amorphous HfO2 surface with F at an areal density of 6.7 atoms/nm², surface Hf atom (bonded to 3 O and 3 F, and to O of the adsorbate; 2.6 Å below the adsorbate-free surface's top heavy atom) beside intact adsorbed HCOOH, coverage 0.84 × 10¹⁴ cm⁻² by r2SCAN on r2SCAN+rVV10 geometries (remark: one small patch, and a learned potential made the glass; the surface is metastable, as it has a lower form; at best metastable, as a reacted form is lower; a bond of the surface opens) -> Bader charge of Hf (ground state) 2.71 e, Bader charge of Hf (with the core hole, counting its charge) 2.89 e